At the DFT-LDA level, Rb₂YScSeS₃ (space group Pm) shows a ΔH_f of -1.9 eV atom⁻¹.
At the r2SCAN meta-GGA level, Cd₇Se₅Te₂ (space group R3m) shows a ΔH_f of -0.7 eV atom⁻¹.
According to DFT (PBEsol), Mg₄AuSn intermetallic (space group I422) has a ΔH_f of -0.2 eV atom⁻¹.
At the r²SCAN+rVV10 level, Zr₄S₃SeTe₄ (space group P3m1) shows a ΔH_f of -1.4 eV atom⁻¹.
According to r2SCAN meta-GGA, magnesium scandium aluminum oxide (Mg₂Sc₃AlO₈) (space group R-3m) has a ΔH_f of -3.5 eV atom⁻¹.
According to HSE06 hybrid DFT, barium platinum iodide (Ba₂PtI) (space group P2₁/m) has a ΔH_f of -1.3 eV atom⁻¹.
At the r2SCAN meta-GGA level, Y₃LuZn₂In₂ intermetallic (space group P-4m2) shows a ΔH_f of -0.5 eV atom⁻¹.
According to AM05, yttrium ruthenium gallium silicide (YRu₂GaSi) (space group I4mm) has a ΔH_f of -0.7 eV atom⁻¹.